DFT results

ωB97X-D3(BJ) predicts that the gas-phase ligand-exchange reaction TiH3Br + AlH3 → TiH4 + AlH2Br has a Ti-H distance (new bond, first product) of 1.69 Å, a MBO of the newly formed Ti–H bond in product 1 of 0.97, a partial atomic charge (Hirshfeld) on Ti in product 1 of 0.57 e, an interatomic distance R(Al-Br) of the newly created bond in the second product of 2.25 Å, an Al-Br Mayer BO (bond formed, product 2) of 1.18 and a Hirshfeld atomic charge of Al in the second reaction product of 0.49 e. ωB97X-D3(BJ) gives the gas-phase ligand exchange TiH(CH3)Cp2 + SiH4 → TiH2Cp2 + SiH3CH3 a Ti-H distance (new bond, first product) of 1.68 Å, a MBO of the newly formed Ti–H bond in product 1 of 0.88, a partial atomic charge (Hirshfeld) on Ti in product 1 of 0.23 e, an interatomic distance R(Si-C) of the newly created bond in the second product of 1.87 Å, a Si-C Mayer BO (bond formed, product 2) of 1.10 and a Hirshfeld atomic charge of Si in the second reaction product of 0.31 e.